When a zirconium atom occupying an aluminum lattice site complexed with a zirconium atom occupying an aluminum lattice site (Zr(Al)–Zr(Al)) in α-alumina (charge +1, spin 1/2, about D3 symmetry, nucleus: O with 3 Al at 1.85 to 2.00 Å and 1 Zr at 2.02 Å, 2.02 Å from the atom with the most spin, mean of 6 alike) is calculated with HSE06 hybrid DFT, the principal component of A(¹⁷O) with the smallest absolute value is -0.12 MHz, the intermediate-magnitude principal value of the ¹⁷O hyperfine tensor is 0.14 MHz, the ¹⁷O principal hyperfine coupling constant (largest in magnitude) is -6.12 MHz and the core-polarization contribution to the ¹⁷O isotropic hyperfine coupling constant is 0.97 MHz.